We ran HSE06 on the (100) surface of NiPt2Fe (I-4m2, No. 119) (3.7 Å film) (remark: doubtful) and found that its spin polarization near the Fermi level is -23.53 %.
We ran HSE06 on B2Al8P2SbAs7 (Pm) (remark: doubtful: it includes the strain energy of another functional's geometry) and found that its ΔH_f is -0.34 eV per atom.
We ran SevenNet-l3i5 (machine-learned potential) on a neutral niobium-site vacancy in Nb4TaSi3 (C2/c, No. 15) (32-atom cell, from the pure elements) and found that its formation energy E_f is 2.65 eV.
We ran PBEsol on Al2Fe3B2 (Cmmm, No. 65) (remark: without LO-TO splitting) and found that its highest phonon wavenumber at q = 0 (without LO–TO splitting) is 889 1/cm.